First-principles data

cubic cadmium monosulfide in F-43m, substitutional Ti impurity at the Cd site
functional: DFT (r2SCAN)
Bader charge of the Ti atom (defect charge +2): 1.86 e
Bader charge of the Ti atom (defect charge +1): 1.71 e
Bader charge of the Ti atom (defect charge 0): 1.44 e

complex of one oxygen vacancy and 2 hydrogen atoms near the a-Al2O3/a-InGaZnO4 interface, in the amorphous InGaZnO4, 6.6 Å away from interface 2
functional: DFT (r2SCAN)
remark: one site in one model; shallow levels aren't counted; the passivant doesn't stay bonded at the defect; a nearby site is lower; a lower state of another sort isn't counted
stable charge across the gap of amorphous InGaZnO4: 4 e

tetragonal rutile tin(IV) oxide, substitutional Ge impurity at the Sn site, neutral defects, 1 × 10²⁰ cm⁻³, directionally averaged
functional: HSE06 (partly with r2SCAN force constants) + T-matrix and Boltzmann transport
remark: the same calculation in r2SCAN missed its lab check
lattice thermal conductivity at 200 K: 70.2 W/(m K)
lattice thermal conductivity at 400 K: 31.3 W/(m K)
lattice thermal conductivity at 600 K: 20.1 W/(m K)

amorphous In-Ga oxide (In:Ga = 1:1), In atom (bonded to 6 O; 3.85 Å from the defect) at an O vacancy holding two H (charge 0; as two H on metals; the missing O was bonded to 1 In and 2 Ga; nearest metals Ga at 1.9 Å, Ga at 2.0 Å, In at 2.2 Å, In at 3.2 Å and Ga at 3.2 Å)
functional: DFT (r2SCAN)
remark: not checked against measurements; a learned potential made the glass; with the core hole its sign may differ
initial-state In 1s binding-energy shift (relative to its element's mean in the defect-free film): 0.05 eV
initial-state In 1s binding-energy shift (relative to the same atom without the defect): 0.23 eV

amorphous InGaZnO4 (cooled at 3 K/ps), O atom (bonded to 2 In, 1 Ga and 1 Zn; 2.77 Å from the defect) at interstitial H (charge -1; as H on metal; nearest metals In at 1.7 Å, Zn at 2.5 Å, Ga at 2.7 Å, Ga at 2.7 Å and Ga at 3.6 Å)
functional: LAK on r2SCAN geometries
remark: such values missed their lab check; a learned potential made the glass; usually not the lowest form at this charge; includes a lasting rearrangement of the glass
quadrupole coupling C_Q of ¹⁷O: 1.04 MHz

cyclo[CH2CH2CH2CH2CH] adsorbed on RuSi(110) (CsCl structure) with mixed Ru/Si termination
functional: optB88-vdW//rev-vdW-DF2
remark: the same calculation in rev-vdW-DF2 missed its lab check
formation energy (against CH4(g) and H2(g)): 3.58 eV

Al (aluminium) in Fm-3m, Al-site Te at the energy barrier top for 1/6[11-2] shear on (111)
functional: PBEsol on r2SCAN geometries
remark: not checked against measurements
segregation energy (on the site nearest the fault plane, negative if bound): -0.231 eV

the reaction Ru(acac)3* + H* → Ru(acac)2* + Hacac* on Ru(0001), Hacac: acetylacetone (enol), acac: acetylacetonate
functional: harmonic transition-state theory on optB88-vdW//rev-vdW-DF2
remark: the same calculation in rev-vdW-DF2 missed its lab check on barriers; only an estimate, as no saddle converged
log10 of the backward rate constant in s⁻¹ (300 °C, per site at unit coverages): -2.0

free-standing (011) slab of monoclinic (P21/c) HfO2 with 8 cation layers, O → 2 F substitution, 2 per 37 Å² on each side
functional: r2SCAN on r2SCAN+rVV10 geometries
remark: not checked against measurements
surface energy (mean of both faces, relative to the crystal and free HF and H2O at 0 K): -0.51 J/m²
energy relative to the bulk monoclinic (P21/c) phase and free HF and H2O at 0 K: -147.3 meV per cation
energy change from the bare film (per O replaced by 2 F, taking up HF and giving off H2O, negative if favorable): -2.627 eV
magnitude of the difference between its faces' vacuum levels: 0.00 eV

quartz (silicon(IV) oxide) in P3_221, substitutional Ge impurity at the Si site, charge -1, spin 1/2, about C1 symmetry, nucleus: Si with 4 O at 1.58 to 1.63 Å, 3.22 Å from the atom with the most spin
functional: PBEsol on HSE06 geometries
remark: a lower, rearranged state exists; the isotropic part lacks core polarization
isotropic ²⁹Si hyperfine coupling a: -33.2 MHz
axial ²⁹Si hyperfine coupling b (A∥ = a + 2b): -1.28 MHz

rupture of the Si–N linkage of Si(NH2)2F–NHSiH3 (a molecular model of silicon nitride) by H3PO4 and H3O⁺ acting together in water, 3 extra explicit H2O, [preassociated etchant] = 1 M, associative mechanism
functional: ωB97M-V/C-PCM//B3LYP-D4
remark: this method missed its lab check
Gibbs energy of the reactant complex relative to the separated reactants (25 °C): -21.8 kJ/mol
Gibbs energy of the first intermediate relative to the separated reactants (adduct, 25 °C): -50.1 kJ/mol
Gibbs energy of the second transition state relative to the separated reactants (3 H transfers, 25 °C): -31.6 kJ/mol
Gibbs energy of the second intermediate relative to the separated reactants (adduct, 25 °C): -88.2 kJ/mol
Gibbs energy of the third transition state relative to the separated reactants (Si-O forms, 25 °C): -38.0 kJ/mol
Gibbs energy of the third intermediate relative to the separated reactants (adduct, 25 °C): -90.6 kJ/mol

wurtzite aluminium nitride, substitutional Ge impurity at the Al site next to a native N interstitial, lowest formation energy configuration for each q
functional: hybrid DFT (HSE06)
remark: not checked against measurements
transition level above valence band (+1/0): 1.91 eV
pressure coefficient of the transition level's height above the valence band (+1/0): -8 meV/GPa
pressure coefficient of the transition level's depth below the conduction band (+1/0): 52 meV/GPa